DFT results

1. Rb2LaBiSe4 in No. 10: r²SCAN shifted to the HSE06 gap + SOC computed onset above band gap 0.17 eV, onset of direct absorption at 10 per μm 2.45 eV, direct absorption at 589 nm 1.1 per μm, efficiency of an ideal solar cell 0.5 μm thick by direct absorption 18.8 %
2. SrRhPdGe2 in P4/nmm: r2SCAN meta-GGA absorption of a small sphere in water (400 to 700 nm) 26 μm²/μm³, absorption of a small sphere in water (700 to 1350 nm) 5.2 μm²/μm³
3. CsCuMnSe3 in P21/m: r²SCAN+rVV10 magnetisation 0.24 T, spin polarisation at Fermi level 78 %
4. Ba2RhF8 in No. 12: r2SCAN meta-GGA gap slope with pressure -4.3 meV/GPa, computed gap slope with log volume 0.21 eV, computed least direct gap slope with log volume 0.15 eV, log moment slope with log volume 0.05, hydrostatic bulk modulus 48.8 GPa
5. Mg(NH3)2Br2 in No. 62: r²SCAN+rVV10 electron mass (along c) 0.36 m_e, electron mass (along a) 0.36 m_e, electron mass (along b) 0.36 m_e
6. Cr(PO4)(OH) in No. 2: r²SCAN+U mean Bader basin volume (Cr) 6.8 Å³, mean Bader basin volume (H) 1.9 Å³, mean Bader basin volume (P) 2.7 Å³, mean Bader basin volume (O) 14.1 Å³
7. C36H34CoN2O6 in P-1: r²SCAN+rVV10 mean Bader charge (N) -1.32 e, mean Bader charge (H) 0.06 e, mean Bader charge (Co) 1.41 e, mean Bader charge (C) 0.18 e, mean Bader charge (O) -1.25 e
8. C6H5O3N in No. 11: r²SCAN+rVV10 electrons per atom (filled shells, C 2p) 2.7, band centre from the valence band top (filled shells, C 2p) -5.30 eV, electrons per atom (filled shells, H 1s) 0.6, band centre from the valence band top (filled shells, H 1s) -6.26 eV, electrons per atom (filled shells, O 2p) 4.6, band centre from the valence band top (filled shells, O 2p) -3.49 eV